Calculated properties

According to PBE+D3(BJ), PtSnSe$_{4}$ [#164] has an electronic density of states near the Fermi level (within about 0.2 eV) of 0.177 states/eV per atom, a ħω_p (directional average) of 1.617 eV, a bare in-plane plasma frequency ω$_{p}$,ab of 1.563 eV, a product of resistivity and electron mean free path, averaged over directions of 84.70 10⁻¹⁶ Ω m², a (ρλ)_ab of 92.95 10⁻¹⁶ Ω m² and an out-of-plane (c-axis) ρλ product of 71.92 10⁻¹⁶ Ω m².

At the revTPSS level, TaZrCN [R3m] shows an electronic density of states near the Fermi level (within about 0.2 eV) of 0.292 states/eV per atom and a mean Fermi velocity ⟨v$_{F}$⟩ of 7.714 10⁵ m/s.